{"compound": "tetragonal Zr2Ti2N", "space_group": "P4/mmm", "method": "r2SCAN meta-GGA", "density of states within about 0.4 eV of the Fermi level [states/eV per atom]": 0.881, "highest zone-centre vibration of the computed cell [cm⁻¹]": 508.5}
{"compound": "orthorhombic NiMoAlTi", "space_group": "Cmm2", "method": "r2SCAN meta-GGA", "density of states within about 0.4 eV of the Fermi level [states/eV per atom]": 0.818, "highest zone-centre vibration of the computed cell [cm⁻¹]": 346.7}
{"compound": "tetragonal Rh2RuCuZr8", "space_group": "I4/mmm", "method": "HSE06 hybrid DFT", "density of states within about 0.4 eV of the Fermi level [states/eV per atom]": 0.554, "highest zone-centre vibration of the computed cell [cm⁻¹]": 234.5, "energy of mixing from Zr4RuRh and Zr4CuRh in the P4/mmm structure [meV/atom]": 6.358}
{"compound": "tetragonal Sn2TiZr5", "space_group": "I4/mmm", "method": "HSE06 hybrid DFT", "density of states within about 0.4 eV of the Fermi level [states/eV per atom]": 0.912}
{"compound": "orthorhombic Ti3ZrN2", "space_group": "Imma", "system": "at 8 GPa", "method": "r²SCAN+D3(BJ)", "density of states within about 0.4 eV of the Fermi level [states/eV per atom]": 0.465}
{"compound": "tetragonal HgCdO2", "space_group": "P4/mmm", "method": "r2SCAN meta-GGA", "density of states within about 0.4 eV of the Fermi level [states/eV per atom]": 0.178, "highest zone-centre vibration of the computed cell [cm⁻¹]": 365.0, "energy of mixing from CdO and HgO in the Fm-3m structure [meV/atom]": 9.777}
{"compound": "trigonal Ti4W2C5Si", "space_group": "P3m1", "method": "OFR2", "density of states within about 0.4 eV of the Fermi level [states/eV per atom]": 0.520}
{"compound": "Ba2Cd2Cu4ZnHg", "space_group": "C222", "method": "BEEF-vdW", "density of states within about 0.4 eV of the Fermi level [states/eV per atom]": 0.527, "energy of mixing from BaCdCu2Zn and BaCdCu2Hg in the I-4m2 structure [meV/atom]": -1.792}
{"compound": "Mo4IrRh3", "space_group": "I4/mmm", "method": "revTPSS", "density of states within about 0.4 eV of the Fermi level [states/eV per atom]": 0.629}
{"compound": "SnGe5P6", "space_group": "Cm", "method": "rVV10", "density of states within about 0.4 eV of the Fermi level [states/eV per atom]": 0.096}
{"compound": "orthorhombic PdAu3", "space_group": "Fmmm", "method": "GGA-PBEsol", "density of states within about 0.4 eV of the Fermi level [states/eV per atom]": 0.338, "highest zone-centre vibration of the computed cell [cm⁻¹]": 177.6}
{"compound": "Mg3Y6Al2In", "space_group": "Immm", "system": "+3% shear strain between [010] and [001]", "method": "HSE06 hybrid DFT", "density of states within about 0.4 eV of the Fermi level [states/eV per atom]": 0.469, "energy relative to the unstrained cell [meV/atom]": 4.588, "shear stress [GPa]": 1.926}
{"compound": "monoclinic La3N2Se", "space_group": "C2/m", "method": "GGA-PBEsol", "density of states within about 0.4 eV of the Fermi level [states/eV per atom]": 0.246, "highest zone-centre vibration of the computed cell [cm⁻¹]": 370.4}
{"compound": "tetragonal GaIn5Rh4Ru2", "space_group": "I4mm", "system": "+2% uniaxial strain along [110]", "method": "HSE06 hybrid DFT", "density of states within about 0.4 eV of the Fermi level [states/eV per atom]": 0.228, "energy relative to the unstrained cell [meV/atom]": 3.352, "uniaxial stress, positive in tension [GPa]": 3.438}
{"compound": "BeZnPb2SbPAs2", "space_group": "P1", "method": "optPBE-vdW", "density of states within about 0.4 eV of the Fermi level [states/eV per atom]": 0.187, "energy of mixing from BeZnPb2P2As2 and BeZnPb2Sb2As2 in the P1 structure [meV/atom]": 9.374}
{"compound": "orthorhombic Al2NiMn", "space_group": "Cmmm", "method": "r2SCAN meta-GGA", "density of states within about 0.4 eV of the Fermi level [states/eV per atom]": 0.447, "spin polarisation near the Fermi level [%]": 1.75, "largest spin moment on one atom [μB]": 3.067}
{"compound": "trigonal Al4Ga2N3As3", "space_group": "P3m1", "method": "optB88-vdW", "density of states within about 0.4 eV of the Fermi level [states/eV per atom]": 0.089}
{"compound": "orthorhombic In2IrLa", "space_group": "Cmcm", "method": "SCAN", "density of states within about 0.4 eV of the Fermi level [states/eV per atom]": 0.489}
{"compound": "Ta4CO3", "space_group": "Pm-3m", "method": "GGA-PBEsol", "density of states within about 0.4 eV of the Fermi level [states/eV per atom]": 0.558, "highest zone-centre vibration of the computed cell [cm⁻¹]": 543.5}
{"compound": "monoclinic AlGa4InNSb5", "space_group": "Cm", "method": "SCAN+rVV10", "density of states within about 0.4 eV of the Fermi level [states/eV per atom]": 0.141}
{"compound": "cubic Cu3Ge", "space_group": "Pm-3m", "method": "GGA-PBEsol", "density of states within about 0.4 eV of the Fermi level [states/eV per atom]": 0.309}
{"compound": "oP10-CrB4", "method": "SCAN+rVV10", "density of states within about 0.4 eV of the Fermi level [states/eV per atom]": 0.106}
{"compound": "triclinic PdNi2Pt6Co3", "space_group": "P-1", "method": "PBEsol+SOC", "density of states within about 0.4 eV of the Fermi level [states/eV per atom]": 1.281, "largest spin moment on one atom [μB]": 1.915, "largest orbital moment on one atom, in size [μB]": 0.073}
{"compound": "orthorhombic Mn2SrP2", "space_group": "Fmmm", "method": "GGA-PBEsol", "density of states within about 0.4 eV of the Fermi level [states/eV per atom]": 0.709, "spin polarisation near the Fermi level [%]": -33.13, "highest zone-centre vibration of the computed cell [cm⁻¹]": 402.6, "largest spin moment on one atom [μB]": 1.384}